Simulation summary

Compound	Space group	System	Theory	Remark	Result
BH<sub>2</sub>F on Ru(0001)	-	-	detailed balance with unit sticking on optB88-vdW//rev-vdW-DF2	the same calculation in rev-vdW-DF2 missed its lab check on binding energies; a bond is so stretched that an adsorbate may be little more than its pieces	log10 of the desorption rate constant in s⁻¹ at 200 °C -5.5; log10 of the desorption rate constant in s⁻¹ at 300 °C -1.8; log10 of the desorption rate constant in s⁻¹ at 400 °C 0.8
amorphous indium gallium zinc oxide with an atomic ratio of In:Ga:Zn = 5:1:6	-	In atom (bonded to 5 O at 2.05 to 2.22 Å), sample 2, generated by quenching, no defect introduced	r²SCAN	such values missed their lab check, which had only other elements; a learned potential made the glass	¹¹⁵In quadrupolar coupling constant C_Q 126 MHz; η (EFG) 0.76
a-Ga-Zn-O (cation ratio Ga:Zn = 5:1)	-	O atom (of a hydroxyl; neighbours Ga at 1.85 Å (which has 4 O), Zn at 2.01 Å (5 O); H at 0.966 Å; 0.97 Å from the defect) at interstitial H (charge +1; as a hydroxyl; nearest metals Ga at 2.5 Å, Zn at 2.6 Å, Ga at 2.8 Å, Ga at 3.4 Å and Zn at 3.5 Å)	LAK on r²SCAN geometries	such values missed their lab check; a learned potential made the glass; includes a lasting rearrangement of the glass; the sign means little, as η is near 1	nuclear quadrupole coupling constant C_Q of ¹⁷O -7.33 MHz; η (EFG) 0.89
reaction RuCp2(g) + [AlH(CH3)2]3(g) → RuAl(s) + 2 Al(CH3)3(g) + 2 CpH(g) + 1/2 H2(g)	-	-	ωB97M(2) with measured sublimation enthalpies and rev-vdW-DF2's formation energy of the solid	the same calculation in ωB97M-V missed its lab check	ΔH<sub>rxn</sub>(298 K) 0.85 eV
[Hf(C<sub>6</sub>H<sub>4</sub>O<sub>2</sub>)(OH)<sub>4</sub>]²⁻ anion in water	-	octahedral, singlet, ligand bound by 2 phenolic O; ligand, in any protonation state: catecholate	B3LYP-D4/C-PCM with no outer waters	-	bond length from Hf to the ligand's phenolic O 2.166 Å; shortest bond distance r(Hf–OH) 2.078 Å; longest Hf–OH bond length 2.108 Å
monoclinic HfO<sub>2</sub>	#14	Ti<sub>Hf</sub> defect, charge +1, spin 1/2, about C1 symmetry, nucleus: O with 1 Ti at 2.07 Å and 2 Hf at 2.23 to 2.27 Å, with the most spin	HSE06	-	smallest-magnitude principal value of the ¹⁷O hyperfine tensor 72.8 MHz; ¹⁷O A-tensor eigenvalue of intermediate magnitude 74.5 MHz; ¹⁷O HFC principal value A<sub>ii</sub> (greatest in magnitude) -293 MHz; core correction A<sub>1c</sub> to the ¹⁷O Fermi-contact hyperfine coupling 105 MHz
fcc Ir(111) / 4 atomic planes of CsCl-type NiAl(110) / fcc Ir(111) junction	-	listed from the bottom up, matched at 13:7:13 surface cells, strained by up to 1.8%, close-packed rows parallel, the two leads twinned	r²SCAN + Landauer transport	this method missed its lab check on sharp joins of pure metals; an idealized interface	ASR (area-specific resistance) 1.30 fΩ m²; mean electron reflectivity 71.2 %; ballistic Landauer conductance per unit area 0.5486 ×10¹⁵ S/m²
(benzene)(1,3-cyclohexadiene)ruthenium adsorbed on bare θ-TaN(0001), ending in Ta	-	adsorbed without dissociation, 1.12/nm²	r²SCAN+rVV10	the program warned about an electronic state; partly dissociated, with a bond stretched by over 18%; the surface is metastable, as it has a lower form	net Bader charge of the adsorbate -2.42 e; adsorbate-induced work-function shift, Δφ -2.15 eV
an adlayer of Cp on Si-terminated tetragonal WSi2(112)	-	1.24 nm² cell	optB88-vdW//rev-vdW-DF2	not checked against measurements	ΔE<sub>f</sub> per adsorbate at 0.8 nm^-2 vs. CH<sub>4</sub>(g) and H<sub>2</sub>(g), mean 4.74 eV; ΔE<sub>f</sub> per adsorbate at 1.6 nm^-2 vs. CH<sub>4</sub>(g) and H<sub>2</sub>(g), mean 4.83 eV; ΔE<sub>f</sub> per adsorbate at 2.4 nm^-2 vs. CH<sub>4</sub>(g) and H<sub>2</sub>(g), mean 4.88 eV; ΔE<sub>f</sub> per adsorbate at 3.2 nm^-2 vs. CH<sub>4</sub>(g) and H<sub>2</sub>(g), mean 4.92 eV; ΔE<sub>f</sub> per adsorbate at 4.0 nm^-2 vs. CH<sub>4</sub>(g) and H<sub>2</sub>(g), mean 5.02 eV; ΔE<sub>f</sub> per adsorbate at 4.8 nm^-2 vs. CH<sub>4</sub>(g) and H<sub>2</sub>(g), mean 5.26 eV
clean (100) surface of TiN	-	bis(cyclopentadienyl)ruthenium adsorbed on a full inhibitor layer of ethanol (bound by EtOH → C2H5O* + ½ H2; 6.7 per nm²), less one molecule per cell,, 1.78 nm² surface unit cell, gas-phase pressure of 10 Pa	transition-state theory on optB88-vdW//r²SCAN+rVV10	not checked against measurements; its electronic state is in doubt; with estimated vibrations	log10(equilibrium coverage) of the molecularly adsorbed species at 250 °C, as a fraction of sites and with reactions neglected -4.7
MoI<sub>4</sub> on Mo(321)	-	-	detailed balance with unit sticking on RPBE//rev-vdW-DF2	the same calculation in rev-vdW-DF2 missed its lab check on binding energies; some starts fell apart, so it may be short-lived	log10 of the desorption rate constant in s⁻¹ at 200 °C -29.1; log10 of the desorption rate constant in s⁻¹ at 300 °C -20.8; log10 of the desorption rate constant in s⁻¹ at 400 °C -15.1
Si(001)-(2×1), bare except at the reaction site	-	reaction GaCl2* → GaCl* + Cl* (decomposition of an adsorbed fragment; the group's Cl moves to a surface Si atom that is three or more bonds from its site, and its Ga atom bonds to a surface Si atom that is two bonds from its site) at the two atoms of one dimer (Si-GaCl2 and Si-Cl), cell cross-section 2.36 nm² parallel to the surface	HSE06-D3(BJ)//r²SCAN+rVV10	not checked against measurements; the reference surface isn't in its lowest form	ΔE to the best-site product found -1.05 eV
low-density a-InGaZnO<sub>4</sub> model with ρ = 5.53 g·cm⁻³	-	O atom (bonded to 1 In, 1 Ga and 2 Zn; 2.96 Å from the defect) at an O vacancy holding one H (charge -1; as H on metal; the missing O was bonded to 1 Ga and 3 Zn; nearest metals Zn at 2.0 Å, Ga at 2.2 Å, Zn at 2.5 Å, Zn at 2.5 Å and Zn at 2.7 Å)	LAK on r²SCAN geometries	such values missed their lab check; a learned potential made the glass; it may ionize in a larger cell; metals trap two of the electrons, and in HSE06 such forms are almost never as stable as charge +1	nuclear quadrupole coupling constant C_Q of ¹⁷O 2.50 MHz
otherwise H-covered Si(001) with a (2×1) reconstruction	-	reaction Cl* + H* → HCl(g) (recombinative desorption) at the two atoms of one dimer (Si-Cl and C-H), cell cross-section 2.36 nm² parallel to the surface	transition-state theory on HSE06-D3(BJ)//r²SCAN+rVV10	r2SCAN+rVV10 missed its lab check on barriers; a lower path may exist; the products lie above the transition state	log10 of the rate constant in s⁻¹ at 400 °C -7.2; log10 of the rate constant in s⁻¹ at 600 °C -2.3; log10 of the rate constant in s⁻¹ at 800 °C 0.8; log10 of the rate constant in s⁻¹ at 1000 °C 3.0
amorphous indium gallium zinc oxide with an atomic ratio of In:Ga:Zn = 1:1:2	-	O atom (bonded to 2 In, 1 Ga and 1 Zn; 3.64 Å from the defect) at interstitial H (charge -1; as H on metal; nearest metals Zn at 1.8 Å, In at 1.9 Å, Zn at 2.9 Å, Ga at 3.0 Å and Zn at 3.2 Å)	r²SCAN	such values missed their lab check; a learned potential made the glass; usually not the lowest form at this charge	nuclear quadrupole coupling constant C_Q of ¹⁷O 2.64 MHz; η (EFG) 0.63
α-Al2O3	R-3c	S on O's site, charge 0, atom: O with 4 Al at 1.83 to 2.09 Å, 2.7 Å from the defect	HSE06 ΔSCF on r²SCAN geometries	such values missed their lab check	O 1s core-electron binding energy shift (ΔCEBE) relative to the pristine lattice -0.34 eV
N<sub>2</sub>OSi<sub>2</sub>	-	oxygen recoil atom, single 10.9 eV recoil event, 200-atom sinoite supercell with a > b > c at 0 K, struck atom 2-fold coordinated by Si, momentum along [0.34 -0.12 -1], at 70° to the direction of a bonded atom, initial line of flight passing 0.9 Å from the N atom 3.4 Å ahead	RPBE on r²SCAN geometries	not checked against measurements	stored energy of the relaxed damage 6.38 eV
the Σ5 (310)[001] symmetric tilt grain boundary in diamond-cubic Ge	-	-	r²SCAN	-	shortest Ge–Ge interatomic distance 2.42 Å
cleavage of the Ge-H bond in GeH(GeH<sub>3</sub>)<sub>2</sub>-H (Ge cluster model) by aqueous H<sub>2</sub>F<sub>3</sub>⁻	-	3 additional explicit water molecules, 1 M etchant, direct pathway without adduct formation	ωB97M-V/SMD//B3LYP-D4	this method missed its lab check; the change with temperature is unreliable; ωB97M-V's barriers for Ge and SiGe are far above those from measured etch rates	activation free energy at 80 °C (largest rise from the reactants or any earlier minimum) 144.5 kJ/mol; log10 of the Eyring rate constant per bond (s⁻¹) at 80 °C and 1 M etchant -8.5
Sb-doped β-Ga<sub>2</sub>O<sub>3</sub> (C2/m, 4.17% of Ga sites substituted, 1.6×10²¹ cm⁻³)	-	periodic neutral impurity centers of C<sub>1h</sub> symmetry, 6 O in the first coordination shell, pristine r2SCAN lattice vectors, non-SOC calculation	r²SCAN	not checked against measurements; another form is close in energy, and other methods may prefer it; one dopant per cell can't show mixed charge states	number of free carriers each dopant contributes to the host bands 0.00
amorphous In-Ga-Zn oxide (In:Ga:Zn = 2:2:1)	-	O atom (bonded to 2 Ga and 1 Zn at 1.82 to 1.97 Å), defect-free, quenched sample 6	HSE06 on r²SCAN geometries	such values missed their lab check; a learned potential made the glass	nuclear quadrupole coupling constant C_Q of ¹⁷O 5.22 MHz
gaseous W(CO)3(NH3)	-	name: amminetricarbonyltungsten	binary-encounter-Bethe (BEB) theory on Hartree-Fock orbitals with an ωB97M-V threshold	not checked against measurements; Hartree-Fock's electronic state may differ from DFT's	electron-impact TICS at 8 eV 0.461 Å²; electron-impact TICS at 10 eV 1.88 Å²; electron-impact TICS at 12 eV 3.13 Å²; electron-impact TICS at 15 eV 4.59 Å²; electron-impact TICS at 20 eV 7.57 Å²; electron-impact TICS at 30 eV 12.6 Å²
the gas-phase reaction [Cd(NH2)2]2 → 2 Cd(NH2)2	-	-	PBE0-D3(BJ)	not checked against measurements	enthalpy of dissociation at 298 K 117.9 kJ/mol; entropy of reaction at 298 K and 1 bar 174 J/(mol K)
an extra O atom in amorphous Ta2N	-	mean over cells, most stable site half filled in equilibrium with ideal triplet O2 gas	r²SCAN	not checked against measurements; the glass itself settled at a site, which makes this unsure; a most stable site has a host atom moved to another place, and a lower one may have been missed; a learned potential made the glass	log₁₀(p/bar) of the gas at 25 °C -133.5; log₁₀(p/bar) of the gas at 100 °C -104.8; log₁₀(p/bar) of the gas at 400 °C -54.0